DFT results

DFT-r2SCAN run on dibarium germanate [Fddd, #70] finished: static ε_r = 10
r2SCAN+SOC run on Cl3H4NPb [R3, #146], [1-100]–[0001] shear strain: +1.12% finished: theoretical band gap = 2.1 eV
DFT-r2SCAN run on C4Mo2SiTa [P3m1, #156] finished: enthalpy of formation = 0.0 eV atom⁻¹
DFT-PBEsol run on C5Ta2V2W [P3m1, #156] finished: single-crystal elastic constant C33 = 767.1 GPa, single-crystal elastic constant C44 = 87.40 GPa, Poisson's ratio (Voigt–Reuss–Hill average) = 0.302, polycrystalline longitudinal elastic wave velocity v_l = 6.692 km/s, S-wave velocity of the polycrystalline material = 3.561 km/s, Debye temperature derived from elastic moduli = 545.6 K